Task: estimate the HSE06 result for Lu2Au2In [P4/mbm, #127] (remark: not checked against measurements; the lattice has imaginary phonons at 295 K in one or more functionals).
Answer: specific Sharvin conductance, (001) plane 0.646 ×10¹⁵ S/m², specific Sharvin conductance, (100) plane 0.296 ×10¹⁵ S/m², specific Sharvin conductance, (110) plane 0.284 ×10¹⁵ S/m², specific Sharvin conductance, (101) plane 0.616 ×10¹⁵ S/m², specific Sharvin conductance, (111) plane 0.593 ×10¹⁵ S/m² and average Sharvin conductance per unit area over all plane orientations 0.459 ×10¹⁵ S/m²

Task: estimate the r2SCAN with spin–orbit coupling result for YCoGe2 [Cmcm, #63] (remark: not checked against measurements).
Answer: specific Sharvin conductance, (111) plane 0.644 ×10¹⁵ S/m² and average Sharvin conductance per unit area over all plane orientations 0.549 ×10¹⁵ S/m²

Task: estimate the TASK result for LiRh3 [Imm2] (remark: not checked against measurements).
Answer: specific Sharvin conductance, (111) plane 1.32 ×10¹⁵ S/m² and average Sharvin conductance per unit area over all plane orientations 1.16 ×10¹⁵ S/m²

Task: estimate the r2SCAN with spin–orbit coupling result for YPt2Si2 [I4/mmm, #139] (remark: not checked against measurements; the lattice has imaginary phonons at 295 K in one or more functionals).
Answer: specific Sharvin conductance, (001) plane 0.665 ×10¹⁵ S/m², specific Sharvin conductance, (100) plane 0.567 ×10¹⁵ S/m², specific Sharvin conductance, (110) plane 0.567 ×10¹⁵ S/m², specific Sharvin conductance, (101) plane 0.600 ×10¹⁵ S/m², specific Sharvin conductance, (111) plane 0.585 ×10¹⁵ S/m² and average Sharvin conductance per unit area over all plane orientations 0.617 ×10¹⁵ S/m²